DFT results

Compound, Symmetry, Functional, Result
Sc3AlO, "Pm-3m, cubic", r²SCAN, bulk modulus 109 GPa
Li2Rh, "Fm-3m, cubic", r²SCAN, density 4.10 g/cm³; energy above competing phases 653 meV/atom; cohesive energy 2.37 eV/atom; states at Fermi level 0.58 per eV per atom